When an O atom (in CO2; bonded to C; accepting an H bond from O) of reacted CO2 (inserted into a surface Si-O bond) on dried a-SiO2 with strained, exposed Si atoms and 1.4 free OH groups per nm² (0.69 nm⁻² coverage) is calculated with r2SCAN ΔSCF on r2SCAN+rVV10 geometries (remark: not checked against measurements; one small patch, and a learned potential made the glass; the surface is metastable, as it has a lower form; other products may be lower), the O 1s XPS chemical shift referenced to the O atom bonded to C in the free CO2 molecule is -3.41 eV, the O 1s initial-state shift vs. C-bound O in CO2(g) is -1.76 eV and the final-state relaxation contribution to the O 1s chemical shift from oxygen bonded to carbon in the free CO2 molecule is -1.65 eV. We ran ωB97M-V//ωB97X-D3(BJ) on gaseous PdI2 (name: palladium diiodide) and found that its spin multiplicity of the ground state is 1. When a substitutional nickel impurity at the silicon site in 4H-SiC in P63mc, #186 (4H polytype, charge +1, spin 1/2, on the hexagonal site of Si, about Cs symmetry, nucleus: Si with 4 C at 1.87 to 1.90 Å, 3.13 Å from the atom with the most spin) is calculated with PBEsol on HSE06 geometries (remark: the isotropic part lacks core polarization), the isotropic ²⁹Si hyperfine parameter A_iso is -14.2 MHz and the b(²⁹Si) (A∥ = a + 2b) is -1.98 MHz. When the reaction O-H* + O-Si(SiCl3)Cl2* → (O)2Si(SiCl3)Cl* + HCl (later ligand exchange; following O-H* + Si2Cl6 → O-Si(SiCl3)Cl2* + HCl; the grafted Si is bonded to one O of the surface; SiCl3 = trichlorosilyl) on Si(100)-(2×1), with one OH and one H on each dimer, and every OH on the same side of the row (1.18 nm² cell) is calculated with HSE06-D3(BJ)//r2SCAN+rVV10 (remark: not checked against measurements), the overall reaction energy to separated products, best site found is 0.52 eV.